First-principles data

We ran DFT (r2SCAN) on Zn3Rb2GeP4 (space group C222) and found that its Rb 4p orbital occupancy per atom is 6.0, its occupied Rb 4p band centre relative to the VBM is -11.67 eV, its Zn 3d orbital occupancy per atom is 10, its occupied Zn 3d band centre relative to the VBM is -7.14 eV, its Ge 4s orbital occupancy per atom is 1.3 and its occupied Ge 4s band centre relative to the VBM is -9.95 eV. When ordered CuSe0.5S1.5 (space group Pm) is calculated with DFT (r2SCAN), the C_abs/V of a small sphere in water (400–700 nm) is 19 μm²/μm³ and the C_abs/V of a small sphere in water (700–1350 nm) is 20 μm²/μm³. We ran DFT (r2SCAN) on Rh5Sc4Y (space group P4/mmm) (remark: metallic, and in good metals electrons carry most of the heat) and found that its Pugh's ductility index (B/G) is 2.65, its vl is 5.33 km/s, its vt is 2.67 km/s, its average sound speed v_avg is 2.99 km/s, its TD is 345 K and its glass limit of κ_lat is 0.89 W/mK. When CuYS2 (space group P212121) is calculated with r2SCAN shifted to the HSE06 gap, the calculated optical absorption onset relative to Eg is 0.42 eV, the lowest photon energy with direct absorption coefficient α_dir ≥ 10 μm⁻¹ is 2.88 eV, the optical absorption coefficient for vertical transitions at a wavelength of 589 nm is 0.0054 per μm and the maximum theoretical PV efficiency for a 0.5-micrometer-thick absorber (direct absorption only) is 10.9 %. When Y3WO7 (space group Cmcm) is calculated with r2SCAN+U, the calculated smallest direct gap is 1.50 eV and the calculated band gap with SOC is 1.48 eV. When Bi2FeSbO8 (space group Cmmm) is calculated with r2SCAN+U, the Sb 5s orbital occupancy per atom is 0.7, the EF-referenced center of mass of the occupied Sb 5s partial DOS is -9.28 eV, the Sb 5p orbital occupancy per atom is 1.1, the EF-referenced center of mass of the occupied Sb 5p partial DOS is -5.83 eV, the O 2p orbital occupancy per atom is 5.0 and the EF-referenced center of mass of the occupied O 2p partial DOS is -3.79 eV. When NiPt (space group P-6m2) is calculated with DFT (r2SCAN), the principal EFG component Vzz at the Ni site is 3.71 ×10²¹ V/m², the electric field gradient asymmetry η at the nickel nucleus is 0.00, the size of the Ni NMR quadrupolar coupling CQ is 14.5 MHz and the highest zero-field quadrupole resonance frequency of the Ni nuclei is 7.27 MHz. When Ca6RuN5 (space group Cmcm) is calculated with DFT (r2SCAN), the energy above the ground-state hull is 43 meV per atom, the atomisation energy per atom is 4.43 eV atom⁻¹ and the density is 3.26 g cm⁻³.